Formula & Case & Functional & Remark & Quadrupole coupling C_Q of ¹⁷O [MHz] \\
\hline
amorphous InGaZnO4 (cooled at 3 K/ps) & O atom (bonded to 1 In, 1 Ga and 1 Zn; 3.10 Å from the defect) at an O vacancy (charge +2; the missing O was bonded to 2 In, 1 Ga and 1 Zn; nearest metals Zn at 2.0 Å, In at 2.4 Å, Ga at 2.6 Å, In at 2.8 Å and Zn at 3.2 Å) & HSE06 on r2SCAN geometries & such values missed their lab check; a learned potential made the glass & 5.50 \\